CaMgAu2Al (space group I-4m2) by DFT-PBEsol => formation energy -0.62 eV per atom
In3Ta2HfTi6 (space group Cmmm, no. 65) by DFT-PBEsol => density 8.960 g/cm³, mean distance to the nearest neighbour 2.815 Å, lattice constant a 4.731 Å, lattice constant b 14.17 Å, lattice constant c 6.482 Å, mean distance from the Ta site to its 8 nearest neighbours 2.793 Å
Pd3Nb3Ti3Zr2Hf (space group Cmm2, no. 35) by DFT-r2SCAN => density 8.570 g/cm³, mean distance to the nearest neighbour 2.810 Å, lattice constant a 4.636 Å, lattice constant b 13.91 Å, lattice constant c 6.626 Å, mean distance from Hf to its 14 nearest neighbours 3.061 Å
Hf2PbSnO6 (space group R3m, no. 160) by TASK (remark: doubtful) => hole mass (harmonic mean over directions) 1.169 m_e
SnGe4C (space group I-4m2), at 1 GPa by DFT-r2SCAN (remark: without LO-TO splitting) => highest zone-center phonon 500 cm⁻¹
CdMgSTe (space group Pmm2, no. 25), -3% (001) biaxial strain by PBEsol on HSE06 bands with spin–orbit coupling => electron mobility at 300 K (mean over directions) 327.1 cm²/(V s), electron mobility at 300 K (in the strained plane, on average) 316.4 cm²/(V s), electron mobility at 300 K (normal to the strained plane) 348.5 cm²/(V s), hole mobility at 300 K (mean over directions) 34.58 cm²/(V s), hole mobility at 300 K (in the strained plane, on average) 46.87 cm²/(V s), hole mobility at 300 K (normal to the strained plane) 9.994 cm²/(V s)
Zn2TiMg (space group Fm-3m, no. 225) by DFT-r2SCAN (remark: doubtful: two programs disagree under PBEsol) => phonon-limited resistivity at 300 K 17.9 μΩ cm
Al2In3AsSb4 (space group R3m, no. 160), at 2 gigapascals by PET-MAD-S 1.6+D3(BJ) (machine-learned potential) (remark: without LO-TO splitting) => highest zone-center phonon 369 cm⁻¹
Cu4YCa (space group F-43m, no. 216) by r²SCAN-L => volume 17.1 Å³ per atom
GaNi4Y (space group Cmmm, no. 65) by r²SCAN+rVV10 => volume 13.6 Å³ per atom
Al3Fe2Mn (space group Cmmm, no. 65) by mBEEF => magnetic moment 1.13 μB per atom
AlIn4CuS8 (space group P-42m, no. 111), in the CuIn4AlSe8 lattice by DFT-r2SCAN (remark: without LO-TO splitting) => highest zone-center phonon 407 cm⁻¹
Zn3CaSr2 (space group P4/mmm, no. 123) by DFT-r2SCAN => resistivity times mean free path, ρλ (along c) 17.13 10⁻¹⁶ Ω m²
YNiAuZn (space group R3m), +2.25% biaxial strain in the (0001) plane by r²SCAN+SOC => volume 18.6 Å³ per atom
WC-type NbN (space group P-6m2), -3% uniaxial strain along [11-20], other dimensions held by DFT-PBEsol => calculated band gap 0.00 eV; vs experimental value: unstrained NbN (phase not stated): band gap = 0 eV (a metal, no gap)
lithium azide (space group C2/m, no. 12) by PET-OMAD-S (machine-learned potential) => volume 10.6 Å³ per atom